## Cu5Si [Amm2]
r2SCAN results
⟨V_Bader⟩(Cu): 11.3 Å3
⟨V_Bader⟩(Si): 12.9 Å3